Hf2Mo4CN5 [C2, No. 5], point defect Mo_Hf⁰, periodic cell with 36 atoms | DFT (r2SCAN) | average nearest-neighbor outward relaxation at the defect site: -0.002 Å | maximum host-atom displacement Δr_max: 0.151 Å
Pb4SnSSe4 [C2/m, No. 12] | MACE-MPA-0 (machine-learned potential) | B0: 45 GPa